transition-state theory on r2SCAN+rVV10 (no better than guessing on published processes) predicts that the initial uptake of Mo(C6H6)2 after the inhibitor (dimethylamino)trimethylsilane (100 Pa; a layer with a one-molecule gap in each cell wherever it stays) on bare W(110) versus amorphous Si3N4 with 4.3 NH2 and 4.3 NH per nm² (precursor at 10 Pa) (remark: this method missed its lab check on sticking probabilities; first steps on ideal surfaces, not a film's selectivity; one patch of a glass that a learned potential made; the limits are for a further step that takes 1 s or no time; the slab has a lower form; this approach missed its lab check on selectivity; uptake on Si3N4 may be too low; uptake on W(110) may be too high) has a lower limit of log_10[R_uptake(W(110))/R_uptake(Si3N4)] at 150 °C of 16.8, a lower limit of log_10[R_uptake(W(110))/R_uptake(Si3N4)] at 250 °C of 14.5, a lower limit of log_10[R_uptake(W(110))/R_uptake(Si3N4)] at 350 °C of 13.0, an upper limit of log10 of the uptake rate on W(110) over that on Si3N4 at 150 °C of 20.4, an upper limit of log10 of the uptake rate on W(110) over that on Si3N4 at 250 °C of 17.4 and an upper limit of log10 of the uptake rate on W(110) over that on Si3N4 at 350 °C of 15.2.